DFT results

| Compound | Space group | Case | Method | Remark | Result |
|---|---|---|---|---|---|
| monoclinic HfO2 | P21/c | complex formed by a substitutional yttrium impurity at the hafnium site and a substitutional tantalum impurity at the hafnium site, charge -1, spin 1/2, about C1 symmetry, nucleus: Hf with 7 O at 2.01 to 2.28 Å, 3.4 Å from the atom with the most spin | PBEsol on HSE06 geometries | - | net spin on the atom (in its Voronoi cell) 0.017 electrons |
| 4H-SiC | P63mc | complex formed by interstitial oxygen and antisite silicon on the carbon sublattice, 4H polytype, charge -1, spin 1/2, on the hexagonal site of C, about Cs symmetry, nucleus: Si with 3 C at 1.86 to 1.89 Å and 1 Si at 2.22 Å, 2.22 Å from the atom with the most spin | DFT-HSE06 | this charge is never the stable one | net spin on the atom (in its Voronoi cell) 0.177 electrons; net s spin on the atom (in its PAW sphere) 0.021 electrons; net p spin on the atom (in its PAW sphere) 0.083 electrons; net d spin on the atom (in its PAW sphere) 0.007 electrons |
| Ge | - | platinum substitutional, at the measured lattice, charge -1, spin 1/2, about Cs symmetry, nucleus: Ge with 4 Ge at 2.44 to 2.45 Å, 4.02 Å from the atom with the most spin, mean of 2 alike | PBEsol on HSE06 geometries | not a gapped ground state in this method; sensitive to the k-mesh | net spin on the atom (in its Voronoi cell) 0.023 electrons |
| beta-Si3N4 | P63/m | Al on Si's site next to Hf on Si's site, charge 0, spin 1/2, about Cs symmetry, nucleus: Si with 4 N at 1.71 to 1.72 Å, 1.72 Å from the atom with the most spin | DFT-HSE06 | - | net spin on the atom (in its Voronoi cell) 0.005 electrons; net s spin on the atom (in its PAW sphere) -0.003 electrons; net p spin on the atom (in its PAW sphere) -0.006 electrons; net d spin on the atom (in its PAW sphere) 0.008 electrons |